Simulation summary

Si dangling-bond defect backed by Ge, O and Si, one each, near the interface of HfO2/SiO2 on Si0.5Ge0.5(001) strained to Si (0.7 Å into the Si0.5Ge0.5 from interface 1, the upper (001) face of Si0.5Ge0.5 against SiO2, total charge 0, reaction: Si• + H2O → Si-OH + H) was studied in LC-ωPBE (remark: one path at one site in one model; the released atom ends up bonded, not free; the products have a lower arrangement; not checked against measurements), where its back-reaction barrier, E_b,rev equals 0.82 eV.
Within transition-state theory on r²SCAN+rVV10, the reaction Hf(NMe2)4 → C8H23HfN4* + H* (by C-H scission; Hf(NMe2)4 = tetrakis(dimethylamido)hafnium) at a full inhibitor layer of C6H6 (bound by C6H6 → C6H6*; 2.5 per nm²) on bare Ru(0001) (1.57 nm² cell, gas at 10 Pa) (remark: not checked against measurements; includes a rearrangement of the surface; the inhibitors move aside, over an unknown barrier; with estimated vibrations) is found to have an Arrhenius activation energy of the reaction from the adsorbed state at 250 °C of 1.60 eV, a log₁₀ of the Arrhenius prefactor for the surface reaction starting from the adsorbed state, in s⁻¹, at 250 °C of 8.6, a common logarithm of the forward reaction rate coefficient (per second, from the adsorbed state) at 250 °C of -6.8, a log k_b (base 10, backward reaction, s⁻¹) at 250 °C of 2.8 and a log10 of the reaction probability per surface collision at 250 °C of -18.8.